Computed values

Calculations on a surface Hf atom (bonded to 7 O; 1.6 Å below the adsorbate-free surface's top heavy atom) beside intact adsorbed SiH2(NMe2)2 on hydroxylated monoclinic HfO2(-111), with 2.3 terminal OH and 2.3 bridging OH per nm² (coverage 0.76 per nm²) with r2SCAN ΔSCF on r2SCAN+rVV10 geometries (remark: its lab check passed, but had no case like this; its calibration, in a metal, may not carry over; a bond of the surface opens; less sure for a transition metal in a compound) yield a Hf 4f7/2 core ionization energy (relative to the vacuum level of the surface with no adsorbate, calibrated using one experimental peak) of 21.24 eV. Calculations on N2O* dissociation to NO* and N* on Rh(111) with 1.9 preadsorbed methylcyclopentadienyl groups per nm² (1.57 nm² surface supercell) with harmonic transition-state theory on RPBE//rev-vdW-DF2 (remark: the reactant is unbound in this method, so this means little) yield a log10(k1/s⁻¹), forward step, T = 200 °C of 6.8, a log10(k1/s⁻¹), forward step, T = 300 °C of 7.8 and a log10(k1/s⁻¹), forward step, T = 400 °C of 8.5. Calculations on the band of the bend of OH bonded to Ga and In (the higher in wavenumber of 2 such; one mode per cell) at the reacting site after the step O-GaMe2* + H2O → O-GaMe(OH)* + CH4 (earlier: GaMe3 binds at O-H and loses Me as CH4) on amorphous InGaZnO4 with a surface OH density of 6.9 nm⁻² (1.2 nm² supercell) with DFT-PBEsol (remark: not checked against measurements; one small patch, and a learned potential made the glass; the product may have lower forms; rough, from few k-points) yield an infrared intensity per cell, sum of the two in-plane polarizations of 150 km/mol. Calculations on the etch step CHF3(g) → CHF2 (on 1 Al and 1 O) + F (on 1 Al) (CHF3 breaking its C-F bond) on α-Al2O3 (1-102) surface without adsorbates (1.22 nm² supercell) with RPBE//r2SCAN+rVV10 (remark: not checked against measurements) yield an adsorption energy ΔE_ads of the unreacted species (more negative = more strongly bound) of 0.12 eV and a reaction energy from separated reactants to product of -0.96 eV. Calculations on the complex formed by carbon incorporated on the silicon sublattice and hafnium incorporated on the silicon sublattice (C(Si)–Hf(Si)) in beta-Si3N4 (defect charge of -2) with DFT-r2SCAN yield a Bader charge of one Si atom 3.7 Å from the defect center of 3.07 e, a Bader charge of one N atom 3.9 Å from the defect center of -2.29 e and a Bader charge of one N atom 4.1 Å from the defect center of -2.30 e. With DD-r2SCAN, we obtain for an oxygen–zirconium divacancy (V(O)–V(Zr)) in ordered Hf0.5Zr0.5O2 (Pc, monoclinic) (at an O site coordinated by 1 Hf and 2 Zr (mean distance 2.11 Å), magnetic moment 0 μB in charge state 0 and 1 μB in charge state -1) (remark: one charge is never the lowest (negative U); from an extrapolated curve; such values missed their lab check) a reorganization energy in charge state 0, from the optimized geometry of charge state -1 of 3.39 eV and a Huang-Rhys parameter for charge state 0, from the relaxed geometry of charge state -1 of 44. Calculations on a surface Pt atom (bonded to 9 Pt, and to N of the adsorbate; 1.1 Å below the adsorbate-free surface's top heavy atom) beside reacted pyridine (split into C5H4N (on O and Pt) and H (on Pt)) on Pt(111)-(2×2) with 0.25 ML of O in fcc sites (areal coverage of 0.94 per square nanometer) with r2SCAN on r2SCAN+rVV10 geometries (remark: other products may be lower) yield a ground-state Bader charge of Pt of 0.16 e and a Pt Bader charge (core-hole state, incl. hole charge) of 0.17 e. With r2SCAN ΔSCF, we obtain for the complex formed by phosphorus incorporated on the nitrogen sublattice and a gallium monovacancy (P(N)–V(Ga)) in wurtzite GaN (charge -3, atom: N with 3 Ga at 1.84 to 1.85 Å, 2.2 Å from the defect) (remark: such values missed their lab check) a N 1s binding energy shift with respect to the pristine bulk of -2.57 eV, an initial-state N 1s binding-energy shift with respect to the pristine crystal of -2.57 eV and a final-state term of the N 1s CLS (referenced to the defect-free bulk) of 0.00 eV. Calculations on a shorted capacitor of wurtzite Al0.75Y0.25N (0001) between B-ended ZrB2(0001) electrodes (8 cation planes thick, ordered alloy with zigzag chains of the rarer cation, AlB2-type ZrB2 strained to fit the film, abrupt single-domain model) with TASK on r2SCAN+rVV10 geometries (remark: the same calculation in r2SCAN+rVV10 missed its lab check; the electrode is strained by up to 5.6%; includes any change in the interface's bonding) yield a ferroelectric modulation of the electron barrier height (polarisation away from minus towards the electrode) of -1.16 eV. With optB88-vdW//rev-vdW-DF2, we obtain for the reaction Sc(acac)3* → Sc(CH3C(O)CHC(CH2)O)(acac)2* + H* on Al/Sc-terminated Al3Sc(111) precovered with 6.9 H per nm² (2.03 nm² cell, acac: acetylacetonate) (remark: the same calculation in rev-vdW-DF2 missed its lab check on clean surfaces' barriers; the search may have missed a lower arrangement of the layer; any barrier to entering the layer is left out) an apparent activation energy relative to the gas-phase reactant of -1.54 eV. Calculations on a C atom (in C13H17HfO; bonded to 3 H and O) of reacted Hf(MeCp)2Me(OMe) (split into C13H17ClHfO (with Cl from the slab, with no bond to the surface) and CH3 (on Si)) on Cl/Si(100)-(2×1) (1 ML, one Cl per dimer atom) (areal coverage of 0.42 per square nanometer) with PBEsol ΔSCF on r2SCAN+rVV10 geometries (remark: not checked against measurements; other products may be lower) yield a core-level C 1s binding-energy shift (relative to C bonded to 3 H and O in gaseous Hf(MeCp)2Me(OMe)) of -0.49 eV. With r2SCAN-D4/SMD//B3LYP-D4 with no outer waters, we obtain for the aqueous conversion of [La(C6H5O7)(OH)(H2O)5]⁻ (square antiprismatic, singlet, ligand bound by 2 carboxyl O, protonated at alcohol O) to [La(C6H5O7)(OH)(H2O)4]⁻ (dodecahedral, singlet, ligand bound by 1 alcohol OH and 2 carboxyl O, protonated at coordinated alcohol O) (balanced by liquid water; ligand, in any protonation state: citrate) (remark: not checked against measurements) a Gibbs energy change under standard-state conditions at 25 °C of -5.4 kJ/mol. Calculations on Si on In's site next to a vacancy of Ga in CuAu-I ordered InGaAs2 (P-4m2) (In and Ga in alternate (001) planes (the real alloy is mostly random), charge -2, C1 symmetry, local vibrational mode: the 2nd highest of 3) with HSE06 at r2SCAN's lattice yield a harmonic wavenumber for a supercell of 64 lattice sites with single-k-point sampling of 350 cm⁻¹. Calculations on the reactant complex (RC) for the ligand-exchange reaction GaH2F + AlH3 → GaH3 + AlH2F in the gas phase (singlet state) with ωB97X-D3(BJ) yield a Ga–F distance (bond broken in the reaction) of 1.76 Å, a MBO(Ga–F) for the bond broken during the reaction of 0.95, an Al–H distance (bond broken in the reaction) of 1.75 Å, a MBO(Al–H) for the bond broken during the reaction of 0.47, a Ga-H bond distance (bond that forms during the reaction) of 1.73 Å and a Ga-H Mayer bond order (bond formed by the reaction) of 0.47. With DFT-r2SCAN, we obtain for a Zn atom (bonded to 4 O; 3.64 Å from the defect) at an O vacancy (charge +2; the missing O was bonded to 4 In; nearest metals In at 2.3 Å, In at 2.4 Å, In at 2.4 Å, Zn at 2.8 Å and In at 3.3 Å) in a-InGaZnO (In:Ga:Zn = 1:1:2) (remark: not checked against measurements; a learned potential made the glass; includes a lasting rearrangement of the glass; without the cell's charged background, about 0.2 eV higher per unit of positive charge; with the core hole its sign may differ) an initial-state Zn 1s binding energy relative to the average for zinc in the defect-free film of -0.07 eV and an initial-state contribution to the Zn 1s binding energy shift, referenced to the same atom with no defect present of -0.02 eV. Calculations on one Br atom captured by the Ta monovacancy in TaC (Fm-3m, cubic) (Br in a Ta vacancy surrounded by 5 Ta and 9 C, C host atoms displaced from ideal sites, vacancy creation included, Br supplied by HBr decomposition to H2, removed Ta to pure Ta) with r2SCAN+rVV10 on rescaled r2SCAN geometries (remark: not checked against measurements) yield an energy of solution ΔE_sol (ZPE not included) of 9.39 eV and a heat of solution with the ZPE correction calculated in r2SCAN of 9.41 eV.